Computed values

r2SCAN meta-GGA gives Ru₂CaAsP [I4mm, #107] a principal EFG component V_zz at the P site of 4.60 ×10²¹ V/m² and an EFG asymmetry parameter η at the P site of 0.00.

r²SCAN+rVV10 predicts that NICl [P2₁/c, #14] has a principal EFG component V_zz at the N site of -11.5 ×10²¹ V/m², an EFG asymmetry parameter η at the N site of 0.00, a N NQCC (absolute value) of 5.67 MHz, a N NQR frequency ν_NQR (highest line) of 4.26 MHz, a principal EFG component V_zz at the I site of 186 ×10²¹ V/m² and an EFG asymmetry parameter η at the I site of 0.08.

r²SCAN+rVV10 gives C₄H₂₀N₄O₆P₂Zn [P2₁/c, #14] a principal EFG component V_zz at the Zn site of -5.09 ×10²¹ V/m², an EFG asymmetry parameter η at the Zn site of 0.81, a Zn NQCC (absolute value) of 15.0 MHz, a Zn NQR frequency ν_NQR (highest line) of 4.10 MHz, a principal EFG component V_zz at the P site of -0.73 ×10²¹ V/m² and an EFG asymmetry parameter η at the P site of 0.90.

r2SCAN meta-GGA gives Ba2ZnF8 [C2/m] a principal EFG component V_zz at the Ba site of 9.79 ×10²¹ V/m², an EFG asymmetry parameter η at the Ba site of 0.32, a Ba NQCC (absolute value) of 55.9 MHz, a Ba NQR frequency ν_NQR (highest line) of 28.4 MHz, a principal EFG component V_zz at the Zn site of -2.04 ×10²¹ V/m² and an EFG asymmetry parameter η at the Zn site of 0.90.

r²SCAN+rVV10 predicts that KNdS2 [R-3m] has a principal EFG component V_zz at the K site of -1.32 ×10²¹ V/m², an EFG asymmetry parameter η at the K site of 0.00, a K NQCC (absolute value) of 1.92 MHz, a K NQR frequency ν_NQR (highest line) of 0.961 MHz, a principal EFG component V_zz at the S site of 0.089 ×10²¹ V/m² and an EFG asymmetry parameter η at the S site of 0.00.

r2SCAN meta-GGA gives Sn₂Ni₂Y [C2/m, #12] a principal EFG component V_zz at the Sn site of 17.4 ×10²¹ V/m² and an EFG asymmetry parameter η at the Sn site of 0.83.

r2SCAN meta-GGA gives NiLuP [P6₃/mmc, #194] a principal EFG component V_zz at the Ni site of 4.60 ×10²¹ V/m², an EFG asymmetry parameter η at the Ni site of 0.00, a Ni NQCC (absolute value) of 18.0 MHz, a Ni NQR frequency ν_NQR (highest line) of 9.01 MHz, a principal EFG component V_zz at the P site of 0.09 ×10²¹ V/m² and an EFG asymmetry parameter η at the P site of 0.00.

r2SCAN meta-GGA gives Fe₂Ca₂P₂N [C2/m, #12] a principal EFG component V_zz at the Ca site of -1.10 ×10²¹ V/m², an EFG asymmetry parameter η at the Ca site of 0.71, a Ca NQCC (absolute value) of 1.09 MHz, a Ca NQR frequency ν_NQR (highest line) of 0.221 MHz, a principal EFG component V_zz at the Fe site of 2.86 ×10²¹ V/m² and an EFG asymmetry parameter η at the Fe site of 0.86.

r2SCAN meta-GGA gives TbCoSn [Pnma] a principal EFG component V_zz at the Co site of 3.72 ×10²¹ V/m², an EFG asymmetry parameter η at the Co site of 0.26, a Co NQCC (absolute value) of 37.8 MHz, a Co NQR frequency ν_NQR (highest line) of 8.05 MHz, a principal EFG component V_zz at the Sn site of 5.07 ×10²¹ V/m² and an EFG asymmetry parameter η at the Sn site of 0.65.

r2SCAN meta-GGA predicts that Zr3Sn [Pm-3m] has a principal EFG component V_zz at the Zr site of -6.70 ×10²¹ V/m², an EFG asymmetry parameter η at the Zr site of 0.00, a Zr NQCC (absolute value) of 28.5 MHz, a Zr NQR frequency ν_NQR (highest line) of 8.55 MHz and a principal EFG component V_zz at the Sn site of 0.00 ×10²¹ V/m².

r2SCAN meta-GGA predicts that Sn₄AlNi₁₅ [P4/mmm, #123] has a principal EFG component V_zz at the Al site of 0.02 ×10²¹ V/m².

r2SCAN meta-GGA predicts that In₂Pt₃Ca [P6/mmm, #191] has a principal EFG component V_zz at the Ca site of 0.57 ×10²¹ V/m², an EFG asymmetry parameter η at the Ca site of 0.00, a Ca NQCC (absolute value) of 0.566 MHz, a Ca NQR frequency ν_NQR (highest line) of 0.121 MHz, a principal EFG component V_zz at the In site of -14.2 ×10²¹ V/m² and an EFG asymmetry parameter η at the In site of 0.00.